DFT results

At the rev-vdW-DF2//r2SCAN+rVV10 level, OH adsorbed on silanol-terminated α-cristobalite SiO2(101), 4.9 single (non-geminal) silanols per nm² (coverage 0.61 per nm², intact) (remark: the same calculation in r2SCAN+rVV10 missed its lab check) shows an adsorption energy E_ads (negative = exothermic) of -0.58 eV.

At the r2SCAN+rVV10 level, MoCl5 adsorbate on Si(111) with a complete Si–CH3 termination layer (coverage 0.87 per nm², intact) (remark: not checked against measurements; the gap nearly closes, so it's sensitive to the cell and method) shows an adsorption energy E_ads (negative = exothermic) of -0.87 eV.

According to ωB97M-V//r2SCAN+rVV10, In(EtCp) adsorbed on hydroxylated α-Al2O3(0001), with 15.3 bridging OH per nm² (coverage 0.73 per nm², intact) (remark: not checked against measurements) has an adsorption energy E_ads (negative = exothermic) of -0.78 eV.